DFT results

UHf3C4 in #221 was studied in r2SCAN, where its shear modulus equals 143 GPa and its Young's modulus equals 354 GPa.
Within r²SCAN+rVV10, CsAgZrTe2S in Pnma is found to have a shear modulus of 18 GPa and a Young's modulus of 46 GPa.
Within r²SCAN+rVV10, CaMgCu2P2 in #164 is found to have a shear modulus of 49 GPa and a Young's modulus of 125 GPa.
Cu2SiO3 in #176 was studied in r2SCAN, where its shear modulus equals 10 GPa and its Young's modulus equals 28 GPa.
CoTcN2 in #187 was studied in r2SCAN, where its shear modulus equals 114 GPa and its Young's modulus equals 298 GPa.
GdSc3S6 in #11 was studied in r2SCAN, where its shear modulus equals 41 GPa and its Young's modulus equals 106 GPa.
Within r2SCAN, Ni6GaGe in Fm-3m is found to have a shear modulus of 100 GPa and a Young's modulus of 258 GPa.
Within r²SCAN+rVV10, Pr2SeS2 in #62 is found to have a shear modulus of 42 GPa and a Young's modulus of 106 GPa.
Within r2SCAN, Al2O3 in C2/c is found to have a shear modulus of 116 GPa and a Young's modulus of 290 GPa. When Al2O3 (R-3c) is measured, the Young's modulus is 380 GPa (FP fiber). When Al2O3 (phase not stated) is measured, the shear modulus is 154 GPa (ceramic).
CuVO4 in #15 was studied in r²SCAN+U, where its shear modulus equals 35 GPa and its Young's modulus equals 82 GPa.
Within r²SCAN+rVV10, LiCu4Mg9BeAl5Te20 in P1 is found to have a shear modulus of 18 GPa and a Young's modulus of 48 GPa.
Within r2SCAN, Ba3Sc2H6O3 in R-3c is found to have a shear modulus of 33 GPa and a Young's modulus of 82 GPa.
K3Na3Bi7Te14 in #6 was studied in r²SCAN+rVV10, where its shear modulus equals 16 GPa and its Young's modulus equals 41 GPa.
Within r2SCAN, La2Pd6B in R-3m is found to have a shear modulus of 30 GPa and a Young's modulus of 84 GPa.
Sc3InO6 in #54 was studied in r2SCAN, where its shear modulus equals 78 GPa and its Young's modulus equals 205 GPa.
SrZn4S5 in P213 was studied in r²SCAN+rVV10, where its shear modulus equals 29 GPa and its Young's modulus equals 76 GPa.
Within r²SCAN+rVV10, KY2Zr3N6 in #164 is found to have a shear modulus of 102 GPa and a Young's modulus of 253 GPa.
YAgSe2 in #113 was studied in r2SCAN, where its shear modulus equals 28 GPa and its Young's modulus equals 73 GPa.
Li3TeF in #221 was studied in r2SCAN, where its shear modulus equals 33 GPa and its Young's modulus equals 78 GPa.
Within r²SCAN+U, KCuO2 in #62 is found to have a shear modulus of 16 GPa and a Young's modulus of 42 GPa.
VRu3 in #12 was studied in r2SCAN, where its shear modulus equals 49 GPa and its Young's modulus equals 139 GPa.
RuIr in #129 was studied in r2SCAN, where its shear modulus equals 237 GPa and its Young's modulus equals 582 GPa.
Within r²SCAN+U, FeIn2SnO6 in Ibca is found to have a shear modulus of 67 GPa and a Young's modulus of 178 GPa.
Within r2SCAN, Co5BeGa4 in #123 is found to have a shear modulus of 103 GPa and a Young's modulus of 257 GPa.
Within r2SCAN, W2MoZn in #129 is found to have a shear modulus of 78 GPa and a Young's modulus of 208 GPa.
Within r2SCAN, Pb3Hf2O10 in #29 is found to have a shear modulus of 61 GPa and a Young's modulus of 162 GPa.
LiBTeO5 in #14 was studied in r2SCAN, where its shear modulus equals 87 GPa and its Young's modulus equals 215 GPa.
Sr2Ca3Si2N6 in #15 was studied in r2SCAN, where its shear modulus equals 54 GPa and its Young's modulus equals 137 GPa.
Hf5ZrN5 in #12 was studied in r2SCAN, where its shear modulus equals 141 GPa and its Young's modulus equals 356 GPa.
Within r2SCAN, LuHf2Pt3Sn2Bi in #20 is found to have a shear modulus of 63 GPa and a Young's modulus of 162 GPa.
Within r2SCAN, Sr4IrO6 in #167 is found to have a shear modulus of 51 GPa and a Young's modulus of 133 GPa.
Within r2SCAN, Fe8AuAl in #123 is found to have a shear modulus of 52 GPa and a Young's modulus of 141 GPa.